DFT results

- regular As-As bond with added 2 H near the interface of Al2O3 on As-terminated In0.5Ga0.5As(001), 1.2 Å into the In0.5Ga0.5As from interface 1, the upper As-terminated (001) face of In0.5Ga0.5As against Al2O3: HSE06 (remark: one site in one model; one charge is only metastable; this method missed its lab check) +1/0 CTL relative to the In0.5Ga0.5As VBM -0.07 eV